Crystal	Theory	Remark	Result	measured
rhombohedral GeTe	DFT-HSE06	-	high-frequency dielectric constant 31.9; refractive index 5.65; double refraction 0.646; below-gap reflectance 0.489; electronic polarizability αe 11.8 Å³ per formula unit	electronic permittivity 36 (295 K), refractive index 6 (distorted rock-salt, electronic part, low-frequency (long-wavelength) limit)
elpasolite ScNaK2F6	DFT-r2SCAN	has imaginary modes	high-frequency dielectric constant 2.03; refractive index 1.43; double refraction 0.000; below-gap reflectance 0.031; electronic polarizability αe 9.17 Å³ per formula unit; ωLO,max 584 cm-1	-